Simulation summary

Crystal	Space group	Case	Theory	Remark	Result
β-Si3N4(0001) with 6.0 NH2 and 6.0 NH per nm²	-	band of the wag of NH2 bonded to Hf and Si (the lower in wavenumber of 2 such; one mode per cell) at the reacting site after the step N-H* + N-HfCl3* → (N)2HfCl2* + HCl (earlier: HfCl4 binds at N-H and loses Cl as HCl), 1.5 nm² cell	rev-vdW-DF2	not checked against measurements; the product may have lower forms; less sure, as it couples to atoms that were held	IR intensity per cell with the field normal to the surface 6.9 km/mol
tetragonal MoSi$_{2}$ (molybdenum disilicide)	I4/mmm	migration of the Pd interstitial	r2SCAN	-	transition-state palladium magnetic moment 0 μB; saddle-point relaxation volume 28.6 Å3; closest Pd-Si contact in the saddle-point configuration 2.14 Å; closest Pd-Mo contact in the saddle-point configuration 2.47 Å
cubic RuAl (ruthenium aluminide)	Pm-3m	site-exchange disorder, long-range order parameter 0.00, where 1 is ordered and 0 random, begun with parallel moments	r2SCAN on PBEsol geometries	a cell changed shape, which a film might not allow; it may no longer have this structure; this functional tends to overestimate metals' moments; relaxed without spin	site-averaged absolute magnetic moment 0.01 μB; maximum magnitude of the on-site magnetic moment 0.61 μB
monoclinic HfO2	P21/c	Sr on Hf's site next to Zr on Hf's site, charge -1, spin 1/2, about C1 symmetry, nucleus: Hf with 7 O at 2.03 to 2.28 Å, 3.89 Å from the atom with the most spin	DD-PBE0 on HSE06 geometries	-	atomic spin population (Voronoi partitioning) 0.007 electrons
wurtzite zinc oxide	-	N–Na complex (N$_{\mathrm{O}}$–Na$_{\mathrm{Zn}}$), charge +2, spin 1, about C1 symmetry, nucleus: Zn with 3 O at 1.93 Å and 1 N at 2.08 Å, 2.08 Å from the atom with the most spin	HSE06	the isotropic part lacks core polarization	⁶⁷Zn Fermi contact parameter a 6.72 MHz; ⁶⁷Zn dipolar hyperfine coupling T (A∥ = a$_{iso}$ + 2T) 3.27 MHz
monoclinic ZrO2	P21/c	Rh on Zr's site, charge 0, spin 1/2, about C1 symmetry, nucleus: O with 1 Rh at 1.96 Å and 2 Zr at 2.07 to 2.10 Å, 1.96 Å from the atom with the most spin	HSE06	-	¹⁷O isotropic hyperfine coupling constant 0.14 MHz; anisotropic part b of the ¹⁷O hyperfine interaction (A∥ = a$_{iso}$ + 2b) 2.16 MHz; nuclear quadrupole coupling constant of ¹⁷O -6.57 MHz; asymmetry of the EFG tensor 0.38; atomic spin population (Voronoi partitioning) -0.018 electrons; integrated p spin density inside the atomic PAW sphere -0.015 electrons
diffusion of the Ni self-interstitial along the coincidence interface of NiAl(110) with N-terminated wurtzite AlN(000-1)	-	matched at 8:11 surface cells, rotated by 12.4°, AlN strained by 3.7% and -2.7%	RPBE	the same calculation in r2SCAN missed its lab check; an idealized interface; may depend on the cell's width	migration energy barrier in the [1-10] direction 1.13 eV
3-atom Sn cluster on H-terminated Ru(0001), H in fcc sites at full monolayer coverage	-	lowest form found, unreacted with the surface	PBEsol	the same calculation in r2SCAN+rVV10 missed its lab check; includes the adatoms' reaction with the surface's H; a cluster reacted with the surface in this method	island binding energy per atom with respect to well-separated adatoms (> 0 if bound) 0.07 eV; energy to remove one atom from the cluster as an isolated adatom 0.08 eV